Calculated properties

a Ni3P(100) contact to Rh2S3(100) was studied in r2SCAN+rVV10 with HSE06 band edges (remark: this method failed a lab check: a barrier's change between two metals on one substrate), where its φBn equals 0.65 eV and its φBp equals 0.49 eV.
Within r2SCAN+rVV10, Ti(0001) on Pt2Si(101) (remark: this method failed its lab check) is found to have a work of separation of 4.36 J/m^2, a W_adh (upper limit 2 × metal surface energy) of 4.36 J/m^2 and a contact angle θ of 36 °.
Within r2SCAN+rVV10, bcc W(110) on a Zr2N2S(0001) substrate (remark: this method failed a lab check: work of separation) is found to have a work of separation of 3.20 J/m^2.
GeSb2Te4(0001) on an InF3(01-12) substrate was studied in r2SCAN+rVV10, where its work of separation equals 0.12 J/m^2, its smallest cross-interface atomic separation equals 2.73 Å and its interface dipole Δ equals -0.23 eV.
a PtGa2 contact on CdSe(10-10) was studied in DFT (r2SCAN), where its interface energy E_int equals 0.59 J/m^2.
a Mo contact on α-Ga2O3(0001) was studied in DFT (r2SCAN), where its interface energy E_int equals 0.33 J/m^2.
Co(0001) on rutile-structured GeO2(100) was studied in r2SCAN+rVV10 with HSE06 band edges (remark: the interface didn't stay intact), where its φBn equals 0.28 eV.
Within r2SCAN+rVV10, Cu(001) on RuSi(110) is found to have a work of separation of 3.14 J/m^2, a W_adh (upper limit 2 × metal surface energy) of 3.14 J/m^2, a contact angle θ of 56 ° and an equilibrium interfacial distance d0 of 2.06 Å.
Within r2SCAN+rVV10, Hf3Si2(100) on an Ag2O3(010) substrate (remark: this method failed a lab check: work of separation) is found to have a work of separation of 9.25 J/m^2.
Within r2SCAN+rVV10 with HSE06 band edges, a RhSi(100) contact to In2O3(100) (remark: this method failed a lab check: a barrier's change between two metals on one substrate) is found to have a φBn of -0.27 eV and a φBp of 2.87 eV.
Fm-3m Th(110) on I-42d AgAlS2(101) was studied in r2SCAN+rVV10 (remark: this method failed a lab check: work of separation), where its work of separation equals 2.11 J/m^2.
Within DFT (r2SCAN), crystalline Ti3Hf deposited on a-Al2O3, interfacial oxygen 7 nm⁻² (remark: a learned potential made the glass) is found to have a work function of the metal surface exposed by separating the interface of 3.806 eV and an unrelaxed Wad of 2.397 J/m^2.